{"formula": "C15H14N2O3", "sg": "C2/c", "xc": "r²SCAN+rVV10", "density of states effective mass for electrons [mₑ]": 3.8, "effective conduction band density of states (300 K) [cm^-3]": 1.9e+20, "energy separation between the two lowest conduction bands [eV]": 0.21, "m_h* [mₑ]": 8.3, "hole DOS effective mass [mₑ]": 16, "effective density of states for holes at T = 300 K [cm^-3]": 1.6e+21}
{"formula": "AgGaO2", "sg": "R3m", "xc": "r2SCAN", "density of states effective mass for electrons [mₑ]": 0.25, "effective conduction band density of states (300 K) [cm^-3]": 3.1e+18, "m_h* [mₑ]": 1.7, "hole DOS effective mass [mₑ]": 5.6, "effective density of states for holes at T = 300 K [cm^-3]": 3.4e+20, "energy separation between the two highest valence bands [eV]": 0.62}
{"formula": "Na15SnGe8P", "sg": "Cmcm", "xc": "r2SCAN", "density of states effective mass for electrons [mₑ]": 0.18, "effective conduction band density of states (300 K) [cm^-3]": 1.9e+18, "energy separation between the two lowest conduction bands [eV]": 0.06, "m_h* [mₑ]": 0.31, "hole DOS effective mass [mₑ]": 0.72, "effective density of states for holes at T = 300 K [cm^-3]": 1.5e+19}
{"formula": "Pb5Cu(SeO3)4Cl4", "sg": "C2/c", "xc": "r2SCAN", "density of states effective mass for electrons [mₑ]": 11, "effective conduction band density of states (300 K) [cm^-3]": 8.8e+20, "energy separation to the next conduction band of the same spin [eV]": 0.00, "m_h* [mₑ]": 16, "hole DOS effective mass [mₑ]": 9.3, "effective density of states for holes at T = 300 K [cm^-3]": 7.1e+20}
{"formula": "KNaCeCl6", "sg": "P-31c", "xc": "r²SCAN+rVV10", "density of states effective mass for electrons [mₑ]": 43, "effective conduction band density of states (300 K) [cm^-3]": 7e+21, "energy separation between the two lowest conduction bands [eV]": 0.00, "m_h* [mₑ]": 17, "hole DOS effective mass [mₑ]": 23, "effective density of states for holes at T = 300 K [cm^-3]": 2.8e+21}
{"formula": "CuMg3O4", "sg": "Cmmm", "xc": "r2SCAN", "density of states effective mass for electrons [mₑ]": 1.8, "effective conduction band density of states (300 K) [cm^-3]": 5.9e+19, "energy separation to the next conduction band of the same spin [eV]": 2.72, "m_h* [mₑ]": 1.8, "hole DOS effective mass [mₑ]": 3.8, "effective density of states for holes at T = 300 K [cm^-3]": 1.8e+20}
{"formula": "Ca(OH)Br", "sg": "C2/m", "xc": "r²SCAN+rVV10", "density of states effective mass for electrons [mₑ]": 0.37, "effective conduction band density of states (300 K) [cm^-3]": 5.6e+18, "energy separation between the two lowest conduction bands [eV]": 1.54, "m_h* [mₑ]": 1.5, "hole DOS effective mass [mₑ]": 3.1, "effective density of states for holes at T = 300 K [cm^-3]": 1.3e+20}
{"formula": "CH7ClCuN2O6", "sg": "Pnma", "xc": "r²SCAN+rVV10", "density of states effective mass for electrons [mₑ]": 13, "effective conduction band density of states (300 K) [cm^-3]": 1.1e+21, "energy separation to the next conduction band of the same spin [eV]": 0.00, "m_h* [mₑ]": 9.4, "hole DOS effective mass [mₑ]": 10, "effective density of states for holes at T = 300 K [cm^-3]": 8.1e+20}
{"formula": "NaCuHfSeS2", "sg": "Cmcm", "xc": "r2SCAN", "density of states effective mass for electrons [mₑ]": 1.4, "effective conduction band density of states (300 K) [cm^-3]": 3.9e+19, "energy separation between the two lowest conduction bands [eV]": 0.00, "m_h* [mₑ]": 0.55, "hole DOS effective mass [mₑ]": 1.7, "effective density of states for holes at T = 300 K [cm^-3]": 5.4e+19}
{"formula": "CoIn2O4", "sg": "Fd-3m", "xc": "r²SCAN+U", "density of states effective mass for electrons [mₑ]": 0.27, "effective conduction band density of states (300 K) [cm^-3]": 3.5e+18, "energy separation to the next conduction band of the same spin [eV]": 1.78, "m_h* [mₑ]": 4.3, "hole DOS effective mass [mₑ]": 12, "effective density of states for holes at T = 300 K [cm^-3]": 1e+21}
{"formula": "Na2TiSe3", "sg": "C2/m", "xc": "r2SCAN", "density of states effective mass for electrons [mₑ]": 7.1, "effective conduction band density of states (300 K) [cm^-3]": 4.8e+20, "energy separation between the two lowest conduction bands [eV]": 0.02, "m_h* [mₑ]": 0.56, "hole DOS effective mass [mₑ]": 0.87, "effective density of states for holes at T = 300 K [cm^-3]": 2e+19}
{"formula": "NaH2ICl8", "sg": "C2/m", "xc": "r²SCAN+rVV10", "density of states effective mass for electrons [mₑ]": 2.5, "effective conduction band density of states (300 K) [cm^-3]": 9.6e+19, "energy separation between the two lowest conduction bands [eV]": 0.14, "m_h* [mₑ]": 6.5, "hole DOS effective mass [mₑ]": 11, "effective density of states for holes at T = 300 K [cm^-3]": 9.3e+20}
{"formula": "CsHTe", "sg": "Amm2", "xc": "r²SCAN+rVV10", "density of states effective mass for electrons [mₑ]": 3.4, "effective conduction band density of states (300 K) [cm^-3]": 1.6e+20, "energy separation between the two lowest conduction bands [eV]": 2.36, "m_h* [mₑ]": 1.6, "hole DOS effective mass [mₑ]": 3.3, "effective density of states for holes at T = 300 K [cm^-3]": 1.5e+20}
{"formula": "SrCrReO6", "sg": "P312", "xc": "r²SCAN+U", "density of states effective mass for electrons [mₑ]": 2.3, "effective conduction band density of states (300 K) [cm^-3]": 8.6e+19, "energy separation to the next conduction band of the same spin [eV]": 0.13, "m_h* [mₑ]": 6.3, "hole DOS effective mass [mₑ]": 9.0, "effective density of states for holes at T = 300 K [cm^-3]": 6.8e+20}
{"formula": "RbKF3", "sg": "Imma", "xc": "r2SCAN", "density of states effective mass for electrons [mₑ]": 11, "effective conduction band density of states (300 K) [cm^-3]": 9e+20, "energy separation to the next conduction band of the same spin [eV]": 0.00, "m_h* [mₑ]": 3.3, "hole DOS effective mass [mₑ]": 10, "effective density of states for holes at T = 300 K [cm^-3]": 8.4e+20}
{"formula": "CaCTeO5", "sg": "Pbca", "xc": "r2SCAN", "density of states effective mass for electrons [mₑ]": 2.7, "effective conduction band density of states (300 K) [cm^-3]": 1.1e+20, "energy separation between the two lowest conduction bands [eV]": 0.00, "m_h* [mₑ]": 4.1, "hole DOS effective mass [mₑ]": 3.4, "effective density of states for holes at T = 300 K [cm^-3]": 1.6e+20}